According to vdW-DF2, Ti₂Au₃ (#129) has a magnetic moment of 0.13 Bohr magnetons per atom.

At the r2SCAN level, CaZn₃SeTe₃ (#160) (+0.8% (0001) biaxial strain) shows a cell length a of 4.418 Å, a cell parameter along the c axis of 43.47 Å, a ρ of 4.733 g/cm^3, a mean nearest-neighbor separation of 2.625 Å, a smallest first-neighbour distance of zinc of 2.466 Å and a d_max from Zn to its first coordination shell of 2.695 Å.

According to r2SCAN+D3(BJ), La2TeSeCl2 (Pmm2) has an atomic volume of 34.9 A^3/atom.

At the PBEsol level, Au₂ZnIn₂Se₄S (#8) shows an E_f of -0.34 eV/atom.

At the HSE12 level, PtNi₃ (#166) shows an average DOS within approximately ±0.4 eV of the Fermi level of 0.300 states/eV per atom, a spin polarization ratio near the Fermi energy of -46.22 % and a max. atomic spin moment m_s of 1.258 Bohr magnetons.

At the rVV10 level, RhPdZnAl (#99) shows an E_f of -0.74 eV/atom.

At the r2SCAN level, Cd₃SnSe₄ (#121) (in the Cd₃ZnSe₄ lattice) (remark: without LO-TO splitting) shows a highest optical phonon frequency at Γ of 224 cm^-1.

According to PBEsol, RbAuH₂I₄ (#23) has an E_f of -0.51 eV/atom.

According to PET-OMAD-S (machine-learned potential), Ga₄SnSb₂Te (#121) has a bulk modulus B_0 of 46 GPa.

At the PBEsol level, Ba3Hf2O7 (I4/mmm) (+0.75% biaxial strain in the (100) plane) shows a strain energy E_s of 1.575 meV atom⁻¹ and an average in-plane stress (σ_xx + σ_yy)/2 (tensile > 0) of 2.128 GPa.

According to HSE06, TaNbWMo (I4/mmm) (-1.5% biaxial strain in the (001) plane, other dimensions held) has a lowest q = 0 optical phonon frequency ν_opt (minus sign if imaginary) of 121.6 cm^-1.

According to PBEsol, TaNi₂Cu (#139) has an average DOS within approximately ±0.2 eV of the Fermi level of 0.828 states/eV per atom, a Fermi-surface average of v_F of 1.751 10⁵ m/s, a Hill-averaged shear modulus G_H of 77.74 GPa, a Young's modulus (Voigt–Reuss–Hill average) of 209.4 GPa, a C11 of 280.0 GPa and a C12 of 205.5 GPa.